Simulation summary

Crystal & Symmetry & Theory & Result \\
\hline
intermetallic Sc$_4$Zr$_3$TiIn$_4$ & C2/m & DFT (r2SCAN) & mean distance from Zr to its 14 nearest neighbours 3.257 Å; mean distance from Ti to its 14 nearest neighbours 3.233 Å \\
intermetallic ZrTi$_2$Nb$_6$ & Fmmm & DFT (r2SCAN) & mean distance from Zr to its 14 nearest neighbours 3.107 Å \\